According to PET-OMat-S (machine-learned potential), intermetallic Zr₂FePd (#123) (remark: doubtful: it relaxed to a cell whose proportions differ from the given one's by over 8%) has a V/N of 17 Å^3/atom.

At the PET-OMAD-S (machine-learned potential) level, intermetallic ScV₂Ga₄ (#139) shows a V/N of 15 Å^3/atom.

At the MACE-MPA-0 (machine-learned potential) level, Ca₂ZnNSb (#11) shows a V/N of 22 Å^3/atom.

At the SevenNet-0 (machine-learned potential) level, HgZnSeTe (#156) shows a V/N of 30 Å^3/atom.

According to PET-OMat-S (machine-learned potential), RuNi3SiGe (Pm) has a V/N of 12 Å^3/atom.

According to PET-OMat-S+D3(BJ) (machine-learned potential), Cu₂SiSeTe₂ (#36) has a V/N of 24 Å^3/atom.

At the HSE06+D3 level, HfP2O6ClF (P3m1) shows a V/N of 16 Å^3/atom.

At the MACE-MPA-0 (machine-learned potential) level, the rubidium copper gold oxide Rb₄CuAu₃O₈ (#8) shows a V/N of 22 Å^3/atom.

At the r²SCAN level, CoIrSb₂P₂ (#7) shows a V/N of 18 Å^3/atom.

According to HSE, intermetallic IrNiCuAg₄ (#8) has a V/N of 15 Å^3/atom.

At the r²SCAN+D3(BJ) level, Bi₃Sb₅O₄S₈ (#44) shows a V/N of 20 Å^3/atom.

At the r²SCAN level, the gold tin antimonide AuSnSb (#198) shows a V/N of 25 Å^3/atom.